Cu2HgSiTe2S2 (space group C2) | DFT-r2SCAN | heat of formation: -0.29 eV atom⁻¹
Pb2YSbO6 (space group P21/c) | DFT-r2SCAN | heat of formation: -2.06 eV atom⁻¹
SmCo2B2 (space group I4/mmm) | DFT-r2SCAN | heat of formation: -0.49 eV atom⁻¹
InGa6Al5O18 (space group P3) | DFT-r2SCAN | heat of formation: -2.53 eV atom⁻¹
Nb4Ni14TlTe2 (space group I4/mmm) | DFT-r2SCAN | heat of formation: -0.24 eV atom⁻¹
Tl2Pd3S4 (space group Fmmm) | DFT-r2SCAN | heat of formation: -0.46 eV atom⁻¹
SrBiSe2 (space group R-3m) | r2SCAN+rVV10 | heat of formation: -1.13 eV atom⁻¹
Ti6Pd16Al7 (space group Fm-3m) | DFT (LDA) | heat of formation: -0.73 eV atom⁻¹